DFT results

HSE06 hybrid DFT predicts that cubic CoMnSnTi [F-43m, cubic] (under biaxial strain of -1.5% in the (001) plane) has a calculated minimum vertical band gap of 1.268 eV, an energy difference ΔE with respect to the unstrained lattice of 7.992 meV atom⁻¹ and an average in-plane stress (tensile positive) of -6.437 GPa.
DD-RSH-CAM predicts that AlVO4 [F-43m] (+1% biaxial strain in the (001) plane) has a calculated minimum vertical band gap of 8.433 eV.
HSE06 hybrid DFT gives cubic Ba2InO6P [Fm-3m, cubic] (+2.25% (001) biaxial strain, out-of-plane dimension fixed) a calculated minimum vertical band gap of 1.772 eV, an energy difference ΔE with respect to the unstrained lattice of 13.70 meV atom⁻¹ and an average in-plane stress (tensile positive) of 7.407 GPa.
HSE06 hybrid DFT predicts that GaB2Sb3 [P3m1] (remark: doubtful) has a calculated minimum vertical band gap of 0.460 eV.
TASK predicts that rhombohedral RbRhSe2 [R3m, rhombohedral] has a calculated minimum vertical band gap of 1.512 eV.
LC-ωPBE predicts that chalcopyrite AlCuSe2 (uniaxial strain ε = +1.5% along [110]) has a calculated minimum vertical band gap of 7.142 eV, an energy difference ΔE with respect to the unstrained lattice of 1.312 meV atom⁻¹ and a σ_uniaxial (tensile > 0) of 1.318 GPa. In experiments on unstrained AlCuSe2 (I-42d), the band gap is 2.6 eV.
HSE06 hybrid DFT predicts that monoclinic C2F2NaO6Rb5 [Pm, monoclinic] has a calculated minimum vertical band gap of 4.730 eV.
evGW@r²SCAN predicts that orthorhombic O3PtSr [Cmcm, orthorhombic] has a calculated minimum vertical band gap of 3.344 eV.
HSE06 hybrid DFT predicts that tetragonal Al4As2NP [P-42m, tetragonal] (under biaxial strain of +2% in the (001) plane) has a calculated minimum vertical band gap of 0.819 eV, an energy difference ΔE with respect to the unstrained lattice of 6.868 meV atom⁻¹ and an average in-plane stress (tensile positive) of 2.929 GPa.
SCAN+rVV10 predicts that CuIn2PSe2 [I-4m2] (at 8 GPa) has a calculated minimum vertical band gap of 0.424 eV.
HSE06 hybrid DFT gives orthorhombic Ge2O6ScTa [Amm2, orthorhombic] a calculated minimum vertical band gap of 4.303 eV.
DFT (PBEsol) gives trigonal BeHgS3Zn [P3m1, trigonal] a calculated minimum vertical band gap of 0.913 eV.
GW (G₀W₀@r²SCAN) gives tetragonal Al2GaInN4 [I-42m, tetragonal] (under biaxial strain of +1.2% in the (001) plane) a calculated minimum vertical band gap of 3.268 eV.
HSE06 hybrid DFT predicts that trigonal Al2GaNP2 [P3m1, trigonal] has a calculated minimum vertical band gap of 0.874 eV.
HSE06+D3(BJ) predicts that monoclinic HfSe2Te2Zr [Cm, monoclinic] (under biaxial strain of +3% in the (100) plane) has a calculated minimum vertical band gap of 0.386 eV, an energy difference ΔE with respect to the unstrained lattice of 14.90 meV atom⁻¹ and an average in-plane stress (tensile positive) of 3.143 GPa.
HSE06 hybrid DFT predicts that rhombohedral AgBiBr6Li2 [R3, rhombohedral] (at the lattice parameters of Li2AgBiCl6) has a calculated minimum vertical band gap of 3.836 eV.